First-principles data

freestanding ZrO$_{2}$ membrane with (111) faces and 6 cation layers, derived from the polar oIII polymorph (Pca2_1), polar c axis, 1×2 cell, 2 OH⁻ on the P+ face, 2 H⁺ on the P− face and 1 Si_Zr per 92 Å², Si in the P+ surface cation layer by one-shot HSE06 on r²SCAN+rVV10 orbitals and geometries (remark: not checked against measurements; includes a lasting rearrangement of the host) => energy of solution of silicon from α-cristobalite, releasing monoclinic ZrO$_{2}$ 0.611 eV per Si